Computed values

* Y2ScInN4 in P2/m, biaxially strained by -1.6% in the (001) plane: PBEsol (remark: doubtful) ⟨ε_∞⟩ 10.26, orientationally averaged refractive index in the long-wavelength limit 3.203
* calcite-type GaBO3 in R-3c: PBE ⟨ε_∞⟩ 3.721, orientationally averaged refractive index in the long-wavelength limit 1.929, optical birefringence (extraordinary minus ordinary) -0.110